{"compound": "Ca₄SiP₄", "space_group": "P4̄3n", "method": "r2SCAN", "remark": "another defect is cheaper", "minimum site-exchange energy of two unlike atoms [eV]": 4.72}
{"compound": "Rb₂SbBr₅", "space_group": "I4mm", "method": "r²SCAN+rVV10", "theoretical density [g/cc]": 3.96, "E_compound − E_competing phases [meV atom⁻¹]": 27, "cohesive energy E_c [eV atom⁻¹]": 2.83}
{"compound": "Au₇Sb(311)", "space_group": "Fm3̄m", "method": "r2SCAN", "surface energy γ [J m⁻²]": 0.59}
{"compound": "TmPtGa", "space_group": "Pnma", "method": "r2SCAN", "shear modulus of elasticity [GPa]": 36, "tensile modulus [GPa]": 100}
{"compound": "Zr₂ZnAs", "space_group": "Amm2", "method": "r2SCAN", "computed energy band gap [eV]": 0.00}
{"compound": "BaCuN", "space_group": "C2/c", "method": "r2SCAN", "minimum site-exchange energy of two unlike atoms [eV]": 2.04}
{"compound": "Bi₄HfSi₅O₁₈", "space_group": "Pm", "system": "spin polarization neglected", "method": "r²SCANh", "computed smallest direct gap [eV]": 5.03, "theoretical density [g/cc]": 6.08}
{"compound": "SrNbO3", "space_group": "Pnma", "system": "interstitial S", "method": "r2SCAN", "remark": "with the framework broken", "binding energy for single-S insertion [eV]": -0.94}
{"compound": "ordered Cd₀.₂₅Zn₀.₇₅O", "space_group": "Pmn2₁", "method": "r2SCAN", "V/N [Å3/atom]": 12.8}
{"compound": "CaHf₄N₆", "space_group": "C2/m", "method": "r2SCAN", "theoretical density [g/cc]": 9.73, "E_compound − E_competing phases [meV atom⁻¹]": 87, "cohesive energy E_c [eV atom⁻¹]": 6.89}
{"compound": "Ni₂AuAl(110)", "space_group": "P4/mmm", "method": "r2SCAN", "remark": "on (110), O next to Al and Ni, H to Ni", "H₂O dissociated-state energy with the fragments next to each other (r2SCAN meta-GGA) [eV]": -1.28}
{"compound": "HeCa₁₆", "space_group": "Im3̄m", "system": "spin polarization neglected", "method": "r2SCAN", "formation enthalpy [eV atom⁻¹]": 0.07}
{"compound": "CuBe₂InS₄(111)", "space_group": "I4̄2m", "method": "r2SCAN", "remark": "may be polar", "surface energy γ [J m⁻²]": 0.73}
{"compound": "CuHg₈Cd₃Te₁₂(101̄)", "space_group": "P1", "method": "r²SCAN+rVV10", "surface energy γ [J m⁻²]": 0.39}
{"compound": "Rb₂Ag₂SnSe₄", "space_group": "C222", "method": "r²SCAN+rVV10", "magnetization M [Bohr magnetons per atom]": 0.00}
{"compound": "La₂Rh₃Bi₂(110)", "space_group": "I2₁3", "method": "the study of adsorption in HSE06+D4 (starting from r²SCAN's structures)", "HSE06+D4 adsorption energy of hydrogen [eV]": -0.68, "E_ads of CO (HSE06+D4) [eV]": -2.38, "hydrogen adsorption energy minus CO adsorption energy from HSE06 with the D4 dispersion correction [eV]": 1.71}
{"compound": "Bi₂NiO₆(101)", "space_group": "P4₂/mnm", "method": "r²SCAN+U", "remark": "may be polar", "surface energy γ [J m⁻²]": 1.10}
{"compound": "ordered Hf₀.₅Ti₀.₅N", "space_group": "C2/m", "method": "r2SCAN", "theoretical density [g/cc]": 9.89, "E_compound − E_competing phases [meV atom⁻¹]": 33, "cohesive energy E_c [eV atom⁻¹]": 7.05, "density of states at the Fermi level [per eV per atom]": 0.39}
{"compound": "Tb(SeO₃)F", "space_group": "P2₁/m", "method": "HSE06", "remark": "4f moments left out", "magnetization M [Bohr magnetons per atom]": 0.00}
{"compound": "AgSc₅S₈", "space_group": "C2/m", "system": "point defect v_Sc×, Sc-rich", "method": "r2SCAN", "defect formation energy [eV]": 5.67}
{"compound": "CrSb2S4Br", "space_group": "C2/m", "method": "r2SCAN", "K_0 [GPa]": 29}
{"compound": "MnPt₇", "space_group": "Fm3̄m", "method": "r2SCAN", "theoretical density [g/cc]": 19.44, "E_compound − E_competing phases [meV atom⁻¹]": 0, "cohesive energy E_c [eV atom⁻¹]": 5.65, "density of states at the Fermi level [per eV per atom]": 1.15}
{"compound": "Pd₆Ag₃Ge", "space_group": "C2/m", "method": "r2SCAN", "theoretical density [g/cc]": 10.97, "E_compound − E_competing phases [meV atom⁻¹]": 30, "cohesive energy E_c [eV atom⁻¹]": 3.89, "density of states at the Fermi level [per eV per atom]": 0.41}
{"compound": "ordered MgPbAs₁.₅P₀.₅", "space_group": "C2", "method": "r²SCAN+rVV10", "minimum site-exchange energy of two unlike atoms [eV]": 0.51}
{"compound": "Sr6P3N", "space_group": "R-3c", "method": "DD-r²SCANH with spin-orbit coupling", "minimum direct energy gap less the fundamental gap with the dielectric-dependent hybrid DD-r²SCANH [eV]": 0.00}
{"compound": "Pd₂Bi(110)", "space_group": "I4/mmm", "method": "r2SCAN", "surface energy γ [J m⁻²]": 0.70}
{"compound": "BaIn₄Te₇", "space_group": "Pmn2₁", "method": "r²SCAN+rVV10", "theoretical density [g/cc]": 5.55, "E_compound − E_competing phases [meV atom⁻¹]": 45, "cohesive energy E_c [eV atom⁻¹]": 3.22}
{"compound": "Zr2Mo2C3", "space_group": "C2/m", "system": "dilute Rh solute", "method": "r2SCAN", "solution energy of Rh [eV]": 0.61, "enthalpy of solution of Rh at saturation [eV]": 1.09, "volume change per Rh solute atom [Å3]": -1.0}
{"compound": "Tl₈TeS₇O₂₄F₈", "space_group": "Cm", "method": "HSE06", "V/N [Å3/atom]": 17.9}
{"compound": "Pd₅Be₄Zn", "space_group": "P4/mmm", "method": "r2SCAN", "K_0 [GPa]": 179}
{"compound": "Y₁₂Ni₆Sn", "space_group": "Im3̄", "method": "r2SCAN", "remark": "the magnetic order is undecided", "magnetization M [Bohr magnetons per atom]": 0.09}
{"compound": "MgGa₂Te₄", "space_group": "I4̄", "method": "an optimally tuned hybrid (PBE-based)", "tuned short-range Hartree–Fock exchange fraction [%]": 32.7, "⟨r²⟩ − ⟨r⟩² of the Wannier function used for tuning [Å²]": 3.08}